First-principles data

| Crystal | Symmetry | Case | Method | Mean isomer shift against InSb [mm/s] |
|---|---|---|---|---|
| Ba3Pd2Sb4 | C2/m | 121Sb Mössbauer spectrum | r2SCAN+rVV10 | 0.05 |
| Ni₂Sb₂Y | #129 | Sb-121 Mossbauer data | r2SCAN | 1.39 |
| Ba2AgAuSb2 | P-6m2 | 121Sb Mössbauer spectrum | r2SCAN+rVV10 | 1.20 |
| La4Pd3Sb8 | P-4m2 | 121Sb Mössbauer spectrum | r2SCAN+rVV10 | -0.18 |